{"compound": "cesium zirconium bromide", "space_group": "P-3m1", "method": "PET-OMAD-S (machine-learned potential)", "energy of formation [eV per atom]": -1.80, "observed": "Cs2ZrBr6 (Fm-3m): formation enthalpy -1665 kJ/mol (298 K)"}
{"compound": "Zr3PdAu5Al3", "space_group": "Imm2", "method": "GGA-PBEsol", "density of states within about 0.4 eV of the Fermi level [states/eV per atom]": 0.331}
{"compound": "SrAlSn3", "space_group": "I4mm", "method": "rev-vdW-DF2", "remark": "doubtful: this method may have relaxed the cell to another structure than the given one", "volume [Å³ per atom]": 29.8}
{"compound": "ordered Sn0.5Ge0.25Si0.25", "space_group": "P3m1", "method": "PET-MAD-S 1.6 (machine-learned potential)", "shear modulus (Hill average) [GPa]": 25.47, "Young's modulus (Hill average) [GPa]": 65.78, "elastic constant C11 [GPa]": 85.48, "elastic constant C12 [GPa]": 36.05, "elastic constant C13 [GPa]": 30.85, "elastic constant C33 [GPa]": 108.0}
{"compound": "Ag2HgSnSe4", "space_group": "I-42m", "method": "BEEF-vdW", "calculated band gap [eV]": 0.00}
{"compound": "TaPd2Ni", "space_group": "P4/mmm", "method": "GGA-PBEsol", "remark": "without LO-TO splitting", "top optical phonon [cm⁻¹]": 225}
{"compound": "MnAu5", "space_group": "Cmmm", "method": "GGA-PBEsol", "density of states within about 0.2 eV of the Fermi level [states/eV per atom]": 0.390, "spin polarisation near the Fermi level [%]": -21.98, "shear modulus (Hill average) [GPa]": 30.56, "Young's modulus (Hill average) [GPa]": 86.27, "largest spin moment on one atom [μB]": 4.123, "Poisson's ratio (Hill average)": 0.412}
{"compound": "Li6YLuAs4", "space_group": "C2/m", "method": "GGA-PBEsol", "energy of formation [eV per atom]": -1.00}
{"compound": "MoPt2-type WPt2", "system": "at 12 GPa", "method": "HISS", "volume [Å³ per atom]": 14.4}
{"compound": "Nb3Ru", "space_group": "P4/mmm", "method": "r²SCAN", "lattice constant a [Å]": 4.558, "lattice constant c [Å]": 3.216, "density [g/cm³]": 9.439, "mean distance to the nearest neighbour [Å]": 2.789, "shortest distance from Ru to another atom [Å]": 2.789}
{"compound": "ordered Sc0.75In0.25N", "space_group": "Pm-3m", "system": "uniaxially strained by -3% along [111]", "method": "r²SCAN", "energy relative to the unstrained cell [meV/atom]": 12.92, "uniaxial stress, positive in tension [GPa]": -11.24}
{"compound": "Y3SiC", "space_group": "Pm-3m", "method": "MACE-MPA-0 (machine-learned potential)", "lowest optical phonon at the zone centre (negative if imaginary) [cm⁻¹]": 99.27}
{"compound": "Hf3Rh6ZnGa2", "space_group": "Immm", "method": "r²SCAN", "density [g/cm³]": 12.33, "mean distance to the nearest neighbour [Å]": 2.699, "lattice constant a [Å]": 4.458, "lattice constant b [Å]": 6.135, "lattice constant c [Å]": 13.37, "mean distance from Zn to its 8 nearest neighbours [Å]": 2.716}
{"compound": "In3PAs2", "space_group": "Pmm2", "method": "GGA-PBEsol", "energy of formation [eV per atom]": -0.19}
{"compound": "PbGaAlTe4", "space_group": "P4/nbm", "method": "revTPSS", "remark": "doubtful: it includes the strain energy of another functional's geometry", "energy of formation [eV per atom]": -0.39}
{"compound": "CaLaSe2", "space_group": "P4/mmm", "method": "PET-OMAD-S (machine-learned potential)", "energy of formation [eV per atom]": -1.94}
{"compound": "NaScGeO4", "space_group": "I-4", "method": "GGA-PBEsol", "remark": "without LO-TO splitting", "top optical phonon [cm⁻¹]": 812}
{"compound": "LaCo2Ge2", "space_group": "I4/mmm", "method": "WC", "energy of formation [eV per atom]": -0.63}
{"compound": "HgAl2", "space_group": "Fm-3m", "method": "SOGGA", "density of states within about 0.2 eV of the Fermi level [states/eV per atom]": 0.269, "mean Fermi velocity [10⁵ m/s]": 10.19}
{"compound": "RbAlAsH", "space_group": "P3m1", "method": "HSE", "energy of formation [eV per atom]": -0.54}
{"compound": "Ta5Ru", "space_group": "C2/m", "system": "uniaxially strained by +1.5% along [010]", "method": "GGA-PBEsol", "remark": "without LO-TO splitting", "top optical phonon [cm⁻¹]": 205}
{"compound": "SrSnSeO6", "space_group": "P312", "method": "DFT-LDA", "mean electron mass [electron masses]": 0.45}
{"compound": "boron monoselenide", "space_group": "P-3m1", "method": "r²SCAN+D3(BJ)", "remark": "without LO-TO splitting", "top optical phonon [cm⁻¹]": 1043}
{"compound": "Nb2WAl3", "space_group": "R-3m", "method": "PBEsol+DMFT", "largest lasting moment of a d shell in the paramagnet [μB]": 0.118, "largest instantaneous moment of a d shell [μB]": 1.745, "mass enhancement of the quasiparticles": 1.085}